formula  symmetry  system  method  remark  result
hydroxylated α-cristobalite SiO2(101) (single silanols, 4.9 OH/nm²)  -  band of the torsion of OH bonded to Si (one mode per cell) at the reacting site before the step O-HfCl3* + H2Se → O-HfCl2(SeH)* + HCl (earlier: HfCl4 binds at O-H and loses Cl as HCl), A_cell = 1.6 nm²  rev-vdW-DF2  such values missed their lab check in r2SCAN+rVV10  harmonic frequency 501 cm⁻¹
NH2/NH-terminated β-Si3N4(0001) (6.0 NH2 nm⁻², 6.0 NH nm⁻²)  -  band of the torsion of NH2 bonded to Hf (2 modes per cell) at the reacting site after the step N-H* + N-Hf(NH2)3* → (N)2Hf(NH2)2* + NH3 (earlier: HfCl4 binds at N-H and loses Cl as HCl, then NH3 replaces the grafted group's Cl with NH2, releasing HCl (three times)), A_cell = 1.5 nm²  rev-vdW-DF2  such values missed their lab check in r2SCAN+rVV10; the product may have lower forms; less sure, as it couples to atoms that were held  intensity-weighted mean harmonic frequency 410 cm⁻¹
H-saturated Si(100)-2×1 (two H per dimer, one on each Si)  -  band of the Si-C stretch of CH bonded to two C and Si (mixed with the motion of the slab's own bonds; one mode per cell) at the reacting site after the step Si-H* + CoCp2 → Si-C5H5* + CoH(C5H5), A_cell = 1.2 nm²  rev-vdW-DF2  the product may have lower forms; less sure, as it couples to atoms that were held  harmonic frequency 441 cm⁻¹
wurtzite GaN  -  P incorporated on the N sublattice complexed with a N vacancy, charge 0, Cs symmetry, local vibrational mode: the 2nd highest of 3, mainly a stretch of Ga-P, in a phonon gap  r2SCAN  its lab check passed, but had no case like this  harmonic vibrational frequency 450 cm⁻¹
HfO2  Pca2_1  N incorporated on the O sublattice complexed with Sc incorporated on the Hf sublattice, charge +2, at a 3-fold site of O, C1 symmetry, local vibrational mode: the only one  r2SCAN  its lab check passed, but had no case like this  harmonic vibrational frequency 932 cm⁻¹; harmonic LVM frequency (defect nitrogen as ¹⁵N instead of ¹⁴N) 912 cm⁻¹